When the aqueous cleavage of the Si-O bond of Si(CH=CH2)(CH3)2-OSiH3 (a cluster model of a silylated oxide or low-k film) by acid hydrolysis with H3O⁺ (3 further explicit waters, etchant at 1 mol/L, direct path with no adduct) is calculated with ωB97M-V/SMD//B3LYP-D4 (remark: this method missed its lab check; probably too high, as the hydronium must stay beside the bond), the Gibbs energy barrier at 25 °C (largest rise from the reactants or any minimum reached first) is 91.3 kJ/mol, the log10 of the Eyring rate per bond in s⁻¹ (25 °C, 1 mol/L of etchant) is -3.2 and the log10 of the second-order Eyring rate constant per bond in L mol⁻¹ s⁻¹ (25 °C, dilute limit) is -3.2. When the Si_As–O_As complex in zinc-blende GaAs (space group F-43m, no. 216) (charge -1, spin 1/2, about C1 symmetry, nucleus: As with 4 Ga at 2.44 to 2.46 Å, 2.46 Å from the atom with the most spin) is calculated with DD-PBE0 on HSE06 geometries (remark: this charge is never the stable one), the quadrupole coupling eQVzz/h of ⁷⁵As is -30.6 MHz and the net spin on the atom (in its Voronoi cell) is 0.052 electrons. We ran HSE06 on O_i in the interfacial region of GeO2 on Ge(001) (host a-GeO2, depth from interface 1: 0.6 Å, bonded neighbors: 2 Ge at q = 0, 2 Ge at q = -2) (remark: one site in one model) and found that its net spin moment (charge state -2) is 0.00 μB, its length of the O atom's shortest bond, to Ge (charge state -2) is 1.710 Å and its intrinsic atomic orbital (IAO) charge of the O atom (charge state -2) is -0.84 e. We ran HSE06 ΔSCF on r2SCAN+rVV10 geometries on a Ti atom (bonded to 4 O, and to 2 O of the surface) of intact adsorbed Ti(OMe)4 on a-HfO2 functionalized with OH at 6.7 groups/nm² (adsorbate coverage of 0.84 per nm²) (remark: not checked against measurements; one small patch, and a learned potential made the glass; a bond of the surface opens; less sure, as electrons probably drifted into a level that the hole pulls down; less sure for a transition metal in a compound) and found that its core-level Ti 2p3/2 binding-energy shift (relative to Ti bonded to 4 O in gaseous Ti(OMe)4) is -0.18 eV. When an In atom (bonded to 6 O at 2.03 to 2.29 Å) in amorphous In-Ga mixed oxide with a molar In-to-Ga ratio of 1:1 (no defects, quench #8) is calculated with r2SCAN with semicore states (remark: such values missed their lab check, which had only other elements; a learned potential made the glass), the quadrupole coupling C_Q of ¹¹⁵In is -236 MHz. When the protolytic elimination of HBr from W(NH2)2Br3 + NH3 to form W(NH2)3Br2 in the gas phase is calculated with transition-state theory with Eckart tunneling on PBE0-D3(BJ)//ωB97X-D3(BJ) (remark: the same calculation in ωB97M-V missed its lab check on rates; strong spin-orbit coupling is left out), the log10 of the rate constant in cm³ molecule⁻¹ s⁻¹ (100 °C, high-pressure limit) is -14.4, the log10 of the rate constant in cm³ molecule⁻¹ s⁻¹ (200 °C, high-pressure limit) is -13.8, the log10 of the rate constant in cm³ molecule⁻¹ s⁻¹ (300 °C, high-pressure limit) is -13.7 and the log10 of the rate constant in cm³ molecule⁻¹ s⁻¹ (400 °C, high-pressure limit) is -13.6. When an ordered monolayer of the amine C4H11N (R-NH2 → RNH2*, R = butyl) on clean iridium (111) surface (grafting density 5.24 molecules/nm², 1 per simulation cell) is calculated with BEEF-vdW on rev-vdW-DF2 geometries (remark: this kind of calculation missed its lab check; such changes were mostly too negative), the change in work function on coating is -3.57 eV. We ran HSE06 on the K_i–Zr_Si complex in quartz (SiO2) (space group P3_221, no. 154) (charge 0, spin 1/2, about C1 symmetry, nucleus: Si with 4 O at 1.58 to 1.63 Å, 3.23 Å from the atom with the most spin) (remark: this charge is never the stable one) and found that its net spin on the atom (in its Voronoi cell) is 0.004 electrons, its net s spin on the atom (in its PAW sphere) is 0.001 electrons, its net p spin on the atom (in its PAW sphere) is 0.001 electrons and its net d spin on the atom (in its PAW sphere) is 0.001 electrons. When an O atom (neighbours Zn at 1.91 Å (which has 4 O), Zn at 1.95 Å (4 O), Zn at 1.99 Å (4 O), Zn at 2.05 Å (4 O)) in amorphous Ga-Zn mixed oxide with a molar Ga-to-Zn ratio of 1:5 (quenched, defect-free, sample ID 7, 1 eV broadening applied, energy calibrant: measured ZnO peak) is calculated with LAK with a full core hole on r2SCAN geometries (remark: not checked against measurements; a learned potential made the glass), the peak cross-section of the O K-edge absorption (1st of 3 peaks) is 1.09 Mb, the peak cross-section of the O K-edge absorption (2nd of 3 peaks) is 0.91 Mb and the peak cross-section of the O K-edge absorption (3rd of 3 peaks) is 0.42 Mb. When the reaction cyclo[CH2CH2CH2CHCHCH]* → chd* + H* on Si/Ti-terminated Ti5Si3(0001) (chd: 1,3-cyclohexadiene) is calculated with RPBE//rev-vdW-DF2 (remark: the program warned about an electronic state), the activation barrier from the adsorbed reactant is 0.89 eV. We ran r2SCAN with HSE06 band edges on the Ru_Mg defect in normal spinel MgAl2O4 and found that its zero phonon line (hole capture at charge 0) is 3.62 eV, its relaxation energy (hole capture at charge 0) is 1.00 eV, its mean phonon energy (hole capture at charge 0) is 89 meV, its lower bound on the Huang Rhys factor (hole capture at charge 0) is 11.3, its classical barrier to nonradiative capture (hole capture at charge 0) is 1.70 eV and its emission width at 300 K (hole capture at charge 0) is 0.73 eV. When an N atom (in C2H6N; bonded to 2 C, and to 2 Cu of the surface) of the adsorbed product of the step SiMe3(NMe2) → SiMe3* + NMe2* on bare Cu(110) (coverage 0.93 per nm²) is calculated with r2SCAN+rVV10 (remark: the product may have lower forms), the bond length N-C is 1.46 Å, the shortest bond length N-Cu (to the surface) is 1.97 Å, the longest bond length N-Cu (to the surface) is 1.98 Å and the height above the adsorbate-free surface's top heavy atom is 1.6 Å.